Q: What does DFT (r2SCAN) give for sodium metaaluminate (Pbca, No. 61)?
A: The static dielectric constant κ is 7.2.